DFT results

Compound	Symmetry	System	Method	Remark	E_f [eV atom⁻¹]
TiPtCu4	F-43m	-	LDA	-	-0.29
LaCo2SiN	Cmcm	-	r²SCAN	-	-0.72
RhAu8	I4/mmm	-	r2SCAN-L	doubtful: it includes the strain energy of another functional's geometry	0.06
FrYPo2	P63/mmc	-	AM05	-	-1.06
ThOsSi3 (thorium osmium silicide)	I4mm	-	SevenNet-l3i5 (machine-learned potential)	-	-0.67
EuCo2P2 (europium cobalt phosphide)	I4/mmm	-	HSE	doubtful: it includes the strain energy of another functional's geometry	-0.73
Hf2PtS2Se4	Cm	-	r2SCAN+D3(BJ)	-	-1.22
intermetallic Hf3Zr3Ir4Cu2	C2/m	-	GGA-PBEsol	doubtful: it relaxed to a cell whose proportions differ from the given one's by over 8%	-0.64
Cd4TeSe2S	Cm	-	SevenNet-l3i5 (machine-learned potential)	-	-0.57
Sc2ZrNi4Si4	Immm	-	r²SCAN	-	-0.89
intermetallic Rh5AgIn4	P4/mmm	-	r2SCAN+D3(BJ)-ATM	-	-0.38
SrHSBr	P63mc	-	PET-OMAD-S (machine-learned potential)	-	-1.44
BiSeI	P21/m	nanosheet, 1 layer	r2SCAN+D3(BJ)	-	-0.54
Mg2Cd2HgSSe4	Pm	-	PET-MAD-S 1.6 (machine-learned potential)	-	-0.96
Tc2P3	C2/m	-	r2SCAN+SOC	doubtful: it includes the strain energy of another functional's geometry	-0.60
WReS4 (tungsten rhenium sulfide)	Pmmn	-	r2SCAN+rVV10	-	-0.71